{"compound": "NbTl2CsTe4", "space_group": "I-42m, no. 121", "system": "(100) surface, 20.5 Å thick film", "method": "MACE-MPA-0 (machine-learned potential)", "specific surface energy [J m-2]": 0.11}
{"compound": "Cu3Au2", "space_group": "I4/mmm, no. 139", "system": "(101) surface, 9.0 Å thick film", "method": "AM05", "remark": "doubtful: it includes the strain energy of another functional's geometry", "specific surface energy [J m-2]": 1.81, "experimental value": "Cu0.6Au0.4 (alloy): mean surface energy 0.93 J/m² (1123 K)"}
{"compound": "CrLiCs2Br6", "space_group": "P-3m1, no. 164", "system": "(10-10) surface, 12.9 Å thick film", "method": "BLYP", "remark": "doubtful: it includes the strain energy of another functional's geometry", "specific surface energy [J m-2]": 0.07}
{"compound": "BiBaLi", "space_group": "P63/mmc, no. 194", "system": "(11-20) surface, 12.4 Å thick film", "method": "PBEsol+D3(BJ)", "remark": "doubtful: it includes the strain energy of another functional's geometry", "specific surface energy [J m-2]": 0.88}
{"compound": "WCaRa2O6", "space_group": "Fm-3m, no. 225", "system": "(110) surface, 9.0 Å thick film", "method": "PET-MAD-S 1.6 (machine-learned potential)", "specific surface energy [J m-2]": 1.09}
{"compound": "Sn2PbTe3", "space_group": "Immm, no. 71", "system": "(010) surface, 12.7 Å thick film", "method": "PET-OMat-S (machine-learned potential)", "specific surface energy [J m-2]": 0.10}
{"compound": "Mg8PdAu2", "space_group": "Immm", "system": "(001) surface, 6.2 Å film", "method": "DFT-LDA", "remark": "doubtful: it includes the strain energy of another functional's geometry", "specific surface energy [J m-2]": 1.21}
{"compound": "Hf2N", "space_group": "P-3m1, no. 164", "system": "(10-10) surface, 16.7 Å thick film", "method": "r2SCAN+SOC", "remark": "doubtful: it includes the strain energy of another functional's geometry", "specific surface energy [J m-2]": 2.78}
{"compound": "ZrRb2Cl4Br2", "space_group": "I4/m, no. 87", "system": "(101) surface, 6.0 Å thick film", "method": "GAM", "remark": "doubtful: it includes the strain energy of another functional's geometry", "specific surface energy [J m-2]": 0.07}
{"compound": "Cu3Ni2Co2", "space_group": "R-3m, no. 166", "system": "(10-11) surface, 8.5 Å thick film", "method": "SevenNet-0 (machine-learned potential)", "specific surface energy [J m-2]": 1.65}
{"compound": "Al2Ga3Y", "space_group": "P-3m1, no. 164", "system": "(11-20) surface, 9.0 Å thick film", "method": "MACE-MPA-0 (machine-learned potential)", "specific surface energy [J m-2]": 0.77}
{"compound": "Ni4Pd3Co", "space_group": "I4/mmm, no. 139", "system": "(100) surface, 3.7 Å thick film", "method": "r²SCAN", "specific surface energy [J m-2]": 1.99}
{"compound": "TaMg2N3", "space_group": "Cmc21, no. 36", "system": "(100) surface, 5.1 Å thick film", "method": "GGA-PBEsol", "specific surface energy [J m-2]": 1.30}
{"compound": "NiPtCo2Fe2", "space_group": "P-3m1, no. 164", "system": "(10-10) surface, 7.0 Å thick film", "method": "HSE", "remark": "doubtful: it includes the strain energy of another functional's geometry", "specific surface energy [J m-2]": 2.64}
{"compound": "ZnAgNiLa2", "space_group": "P21/m, no. 11", "system": "(001) surface, 6.9 Å thick film", "method": "WC", "remark": "doubtful: it includes the strain energy of another functional's geometry", "specific surface energy [J m-2]": 1.01}
{"compound": "PtNd", "space_group": "Cmcm, no. 63", "system": "(100) surface, 5.8 Å thick film", "method": "GGA-PBEsol", "specific surface energy [J m-2]": 1.32}
{"compound": "Cu2Ag7", "space_group": "R-3, no. 148", "system": "(0001) surface, 13.6 Å thick film", "method": "EAM (force field)", "specific surface energy [J m-2]": 0.86}
{"compound": "Cs2TeO2F4", "space_group": "C2/m, no. 12", "system": "(010) surface, 9.4 Å thick film", "method": "HSE", "specific surface energy [J m-2]": 0.21}
{"compound": "NbTa2P3", "space_group": "R32, no. 155", "system": "(10-10) surface, 9.9 Å thick film", "method": "TM", "remark": "doubtful: it includes the strain energy of another functional's geometry", "specific surface energy [J m-2]": 2.88}
{"compound": "Co8Mn", "space_group": "I4/mmm, no. 139", "system": "(001) surface, 3.5 Å thick film", "method": "HSE", "remark": "doubtful: it includes the strain energy of another functional's geometry", "specific surface energy [J m-2]": 1.70}
{"compound": "NiIrSi", "space_group": "F-43m, no. 216", "system": "(110) surface, 7.7 Å thick film", "method": "HSE", "remark": "doubtful: it includes the strain energy of another functional's geometry", "specific surface energy [J m-2]": 2.19}
{"compound": "GaIrCaBa", "space_group": "R3m, no. 160", "system": "(11-20) surface, 8.6 Å thick film", "method": "r2SCAN+D3(BJ)-ATM+SOC", "remark": "doubtful: it includes the strain energy of another functional's geometry", "specific surface energy [J m-2]": 0.74}
{"compound": "InZrSb2", "space_group": "Amm2, no. 38", "system": "(010) surface, 7.9 Å thick film", "method": "SCAN+rVV10", "remark": "doubtful: it includes the strain energy of another functional's geometry", "specific surface energy [J m-2]": 1.00}
{"compound": "PdZrSb", "space_group": "Pnma, no. 62", "system": "(001) surface, 7.9 Å thick film", "method": "GGA-PBEsol", "specific surface energy [J m-2]": 1.68}